Computed values

With r2SCAN meta-GGA, we obtain for ordered Ti5Si0.5Ge0.5 (C2/m) a density of 4.926 g/cm³, a mean distance to the nearest neighbour of 2.732 Å, a lattice constant a of 7.837 Å, a lattice constant b of 7.667 Å, a lattice constant c of 6.790 Å and a β of the conventional cell of 106.8 °. With HSE06 hybrid DFT, we obtain for ordered KTa0.75Nb0.25O3 (R-3m) a calculated widest gap near the Fermi level of 3.341 eV and a calculated gap between filled and empty levels of 3.341 eV. With r2SCAN meta-GGA, we obtain for the neutral zirconium self-interstitial (Zr_{i}) in YZrZn (Cmcm) (36-atom cell) a density of states within about 0.4 eV of the Fermi level of 0.826 states/eV per atom. Calculations on a sheet of Ta2Te2Se (C2/m) (2 layers) with HSE06+D3(BJ) yield a density of states within about 0.2 eV of the Fermi level of 0.266 states/eV per atom. With r2SCAN meta-GGA, we obtain for NbMo3Cu2Al6 (P3m1) a calculated band gap of 0.00 eV. With DFT (PBEsol), we obtain for a neutral Se vacancy in Li2SrSe2 (P-3m1) (30-atom cell, from the pure elements) a defect formation energy of 4.53 eV. With r2SCAN+SOC, we obtain for La2Pd4Ge3Si (P-4m2) a density of states within about 0.4 eV of the Fermi level of 0.509 states/eV per atom. With HSEsol+SOC, we obtain for ordered Ir2Si0.25Ge0.75 (Pm) a density of states within about 0.4 eV of the Fermi level of 0.380 states/eV per atom. Calculations on substitutional cadmium on the zinc site (CdZn) (site 4 of 5) in ZnO (P3m1) (1 in 15) with r2SCAN meta-GGA yield a substitution energy of 1.11 eV. With DFT-LDA, we obtain for a neutral vacant germanium site (VGe) (site 6 of 6) in ordered GeS0.375Se0.625 (P1) (32-atom cell) a net spin moment of the cell of 0.000 μB and a largest spin moment on one atom of 0.000 μB. Calculations on a neutral Li interstitial in CsKSeF6 (P312) (27-atom cell) with MGGAC yield a net spin moment of the cell of 0.999 μB and a largest spin moment on one atom of 0.196 μB. Calculations on YScAl2O6 (Pmn2_1) with HSE06 hybrid DFT yield an energy of formation of -3.44 eV per atom.